First-principles data

α-cristobalite SiO2(101) with 4.9 single silanols per nm², band of the C-H stretch of CH bonded to two C and Hf (5 modes per cell) at the reacting site before the step O-Hf(C5H5)(OH)2* + H2O → O-Hf(OH)3* + CpH (earlier: HfCp(NMe2)3 binds at O-H and loses NMe2 as HNMe2, then H2O replaces the grafted group's NMe2 with OH, releasing HNMe2 (twice)), 1.6 nm² cell
functional: DFT (PBEsol)
remark: not checked against measurements; rough, from few k-points
total in-plane IR intensity per cell (both components added): 4.1 km/mol